compound, symmetry, case, method, remark, result
adsorbed CO on the (111) surface of iridium, -, supercell area of 1.03 nm², rev-vdW-DF2, -, mean adsorption energy per adsorbate (negative if bound) (13.6 per nm²) -1.65 eV; mean adsorption energy per adsorbate (negative if bound) (15.5 per nm²) -1.50 eV
monoclinic HfO2, P21/c, "interstitial H next to interstitial N, net spin 1 μB at charge +1 and 0 μB at charge 0, in a metastable form at charge 0", r2SCAN, "one charge is never the lowest (negative U); the host also self-traps holes; from an extrapolated curve; such barriers missed their lab check, and real ones can be far lower", classical capture barrier from the configuration-coordinate curves (hole capture at charge 0) 0.01 eV